DFT results

r2SCAN+rVV10 gives Mg$_2$RhAgSb$_2$ (P2$_1$/m) a magnetization M of 0.00 μB/atom. the RPA on parting layers (on PBEsol's orbitals, with r2SCAN+rVV10's spacing and relaxation) gives CaCO3·H2O (Cmcm) a RPA exfoliation energy of 60.8 meV Å⁻². r2SCAN gives Sc$_2$Hf$_2$CN$_3$ (R$\bar{3}$m) a ΔH$_f$ of -1.86 eV/atom. HSE06 gives ZrSi$_2$N$_4$ (P$\bar{3}$m1) a calculated lowest direct bandgap of 2.33 eV. r2SCAN+rVV10 gives Cs6RbSiAs7S15 (P1) a bulk modulus K of 14 GPa. r2SCAN gives Li$_2$Sc$_3$Zr$_5$N$_9$ (Pm) a volume of 12.2 A^3/atom. r2SCAN+rVV10 gives VO$_2$F·H$_2$O (Pc) a magnetization M of 0.00 μB/atom. r2SCAN+D4 gives Y$_2$Cu$_2$O$_2$(OH)SeS (R$\bar{3}$m) a minimum plasma frequency over all directions of 0.01 eV, an intraband plasma frequency maximised over crystal directions of 2.59 eV, an intraband plasma frequency for a-axis polarisation of 2.59 eV, a Drude plasma frequency for E ∥ b of 2.59 eV, a ħω_p,c of 0.01 eV and a root-mean-square band velocity at E$_F$ of 3.17 10⁵ m/s.